First-principles data

C (Fd-3m), slip by 1/6[11-2] on (111), in the glide set by LDA on r2SCAN geometries (remark: not checked against measurements) → γ_usf with in-plane atomic positions held fixed and relaxation along the plane normal 5782 mJ/m², generalised stacking fault energy at complete slip, with relaxation restricted to the normal direction 270 mJ/m²
Cu3Au (Pm-3m), slip by 1/2[1-10] on (111), between atomic planes 2.12 Å apart, under 2% tensile biaxial strain in the plane by LDA on r2SCAN geometries (remark: not checked against measurements) → γ_usf, relaxed parallel as well as perpendicular to the slip plane 361 mJ/m²